First-principles data

1. rocksalt indium phosphide (space group Fm-3m): optB88-vdW bulk modulus 71 GPa; vs measured: bulk modulus = 130 GPa (6-coordinate, high-pressure phase)